With HSE06, we obtain for bismuth incorporated on the barium sublattice (Bi_Ba) in tetragonal barium titanium oxide (with the pure elements as reservoirs) (remark: the perfect host is probably unstable at 0 K; not checked against measurements) a defect formation energy at mid-gap of 3.71 eV, a stable charge state q at midgap E_F of 1 e and a formation energy at the VBM for charge state +1 of 2.04 eV.
With r2SCAN+rVV10, we obtain for the band of the antisymmetric deformation of CH3 bonded to Si (4 modes per cell) at the reacting site after the step O-H* + SiMe3(OMe) → O-SiMe2(OMe)* + CH4 on amorphous SiO2 with 4.1 OH/nm² (1.5 nm² cell) (remark: not checked against measurements; one small patch, and a learned potential made the glass; the product may have lower forms) an IR intensity per cell with the field normal to the surface of 6.6 km/mol.
Calculations on the band of the Si-H stretch of SiH bonded to three Si (3 modes per cell) at the reacting site after the step Si-H* + Hf(OMe)4 → Si-Hf(OMe)3* + MeOH on H–Si(100)(2×1) with one Si–H bond per dimer atom (1.2 nm² cell) with PBEsol (remark: the product may have lower forms) yield an average length of the bonds undergoing the stretching vibration of 1.511 Å.
With PBEsol ΔSCF on r2SCAN+rVV10 geometries, we obtain for a surface Zr atom (bonded to 6 O; 1.8 Å below the adsorbate-free surface's top heavy atom) beside intact adsorbed Ta(NMe2)5 on surface-hydroxylated m-ZrO2(-111) (4.5 OH_br/nm²) (coverage 0.75 per nm²) (remark: its lab check passed, but had no case like this; at best metastable, as a reacted form is lower; a bond of the surface opens; less sure, as electrons probably drifted into a level that the hole pulls down; less sure for a transition metal in a compound) an E_B(Zr 3d5/2) − E_B(substrate Zr 3d5/2) of 0.02 eV.